Within DFT-PBEsol, PbTiO3 in Amm2 (on the lattice of BaTiO3) (remark: without LO-TO splitting) is found to have a highest zone-center phonon frequency of 569 cm-1. Experimentally, unstrained PbTiO3 (tetragonal, P4mm) has a highest zone-centre phonon of 794 cm⁻¹ (single crystal, A1(LO3) mode, Raman).

layered perovskite Li2La2Ti3O10 (at 8 GPa) was studied in DFT-PBEsol, where its change in volume equals -6.462 %.

Within DFT-PBEsol, GePbCSn in P3m1, #156 is found to have a density of states within about 0.2 eV of the Fermi level of 0.509 states/eV per atom and a mean Fermi velocity of 6.625 10⁵ m/s.

AgIn in P-6m2, #187 was studied in DFT-PBEsol, where its lowest optical phonon at the zone centre (negative if imaginary) equals 75.70 cm⁻¹.